Calculated properties

AlN<sub>2</sub>Ti<sub>3</sub> (P6<sub>3</sub>/mmc, #194) | r²SCAN, from the Fermi surface | average plasma frequency: 2.69 eV
BSbSc<sub>3</sub> (Pm-3m, #221) | r²SCAN, from the Fermi surface | average plasma frequency: 3.01 eV